InAlSb2 in P-4m2, -2.25% biaxial strain in the (001) plane
functional: PBEsol
ε_⊥ (normal to the (001) plane): 2.378 %

Ga2AlP3 in I-4m2, -2.4% biaxial strain in the (001) plane
functional: PBE
ε_⊥ (normal to the (001) plane): 2.104 %

ordered In0.5Sc0.5N in P-4m2, (001)-plane biaxial strain: -0.5%
functional: PBEsol
ε_⊥ (normal to the (001) plane): 0.726 %

ordered Ba0.5Ca0.5TiO3 in P4mm, (001)-plane biaxial strain: +1.5%
functional: PBE
ε_⊥ (normal to the (001) plane): -5.079 %

Ag3Li2 in I4/mmm, (001)-plane biaxial strain: +2.4%
functional: PBEsol
ε_⊥ (normal to the (001) plane): -2.418 %

Ge2CO2 in I-4m2, (001)-plane biaxial strain: -3%
functional: PBE+D3(BJ)
ε_⊥ (normal to the (001) plane): 4.404 %

ordered Cd0.5Hg0.5Se in P-4m2, (001)-plane biaxial strain: -0.5%
functional: PBE
ε_⊥ (normal to the (001) plane): 0.721 %

Ni2FeMn in P4/mmm, (001)-plane biaxial strain: -3%
functional: PBEsol
ε_⊥ (normal to the (001) plane): 2.889 %

ScInAlN3 in I4mm, +1.5% biaxial strain in the (001) plane
functional: PBEsol
ε_⊥ (normal to the (001) plane): -1.198 %

beta-Sn in I41/amd, -1.5% biaxial strain in the (001) plane
functional: PBE
ε_⊥ (normal to the (001) plane): 1.055 %

La2CoO4 in I4/mmm, +2% biaxial strain in the (001) plane
functional: PBEsol
ε_⊥ (normal to the (001) plane): -1.615 %

Mn2SSe in P4mm, +0.5% biaxial strain in the (001) plane
functional: rVV10
ε_⊥ (normal to the (001) plane): -0.520 %

MgZnO2 in P4/mmm, -1.5% biaxial strain in the (001) plane
functional: PBEsol
ε_⊥ (normal to the (001) plane): 1.364 %

ordered Hf0.2Zr0.8O2 in I4/m, (001)-plane biaxial strain: -0.75%
functional: PBEsol
ε_⊥ (normal to the (001) plane): 0.299 %

BaCu2PBr in I4mm, +2% biaxial strain in the (001) plane
functional: PBE
ε_⊥ (normal to the (001) plane): -0.722 %

Ni3PtFe in I4mm, (001)-plane biaxial strain: -2%
functional: PBE
ε_⊥ (normal to the (001) plane): 2.440 %

Ni7Co2Fe3 in P-4m2, (001)-plane biaxial strain: -1.2%
functional: PBEsol
ε_⊥ (normal to the (001) plane): 1.422 %

tetrataenite (FeNi), (001)-plane biaxial strain: -1%
functional: PBEsol
ε_⊥ (normal to the (001) plane): 1.001 %

tetragonal GeO2, (001)-plane biaxial strain: +2%
functional: PBEsol
ε_⊥ (normal to the (001) plane): -1.155 %

Pd6PtFe7 in P4/mmm, (001)-plane biaxial strain: +0.75%
functional: PBEsol
ε_⊥ (normal to the (001) plane): -0.765 %

PdPb2 in I4/mcm, +1.5% biaxial strain in the (001) plane
functional: r2SCAN
ε_⊥ (normal to the (001) plane): -1.358 %

Al4CuNiW2 in P4/mmm, (001)-plane biaxial strain: -0.8%
functional: PBEsol
ε_⊥ (normal to the (001) plane): 1.058 %

delta′-Ti2N in I41/amd, (001)-plane biaxial strain: +1.5%
functional: PBEsol
ε_⊥ (normal to the (001) plane): -0.911 %

TaWCo6 in P4/mmm, +1.6% biaxial strain in the (001) plane
functional: r2SCAN
ε_⊥ (normal to the (001) plane): -1.487 %